CdCl2 (R-3m), sheet, 2 layers; PBE+D3(BJ); ionization potential (IP): 7.96 eV
thallium bismuth telluride(11-20) surface (R-3m, No. 166), 9.0 Å film; MS2; ionization potential (IP): 4.52 eV
ordered Ge0.5Si0.5O2(100) surface (Pmn21, No. 31), 4.2 Å film; PBEsol; ionization potential (IP): 7.25 eV
ordered Sr0.5Ca0.5H2, (010) surface slab, about 14 Å thick (on the ordered crystal's own axes), with Br for the outermost H; PBEsol; ionization potential (IP): 5.78 eV
monoclinic gallium telluride, nanosheet, 3 layers; LDA; ionization potential (IP): 5.00 eV [lab value: GaTe (C2/m): ionisation energy = 4.95 eV]
Sc2TiSiO7(010) surface (Cm, No. 8), 8.7 Å film; PW91; ionization potential (IP): 6.19 eV
Mg2SnS3(10-10) surface (P-3m1, No. 164), 13.1 Å film; PBEsol; ionization potential (IP): 4.13 eV
Cu2GaBS4 (I-4), (100) surface, 5.1 Å film; PBEsol; ionization potential (IP): 5.61 eV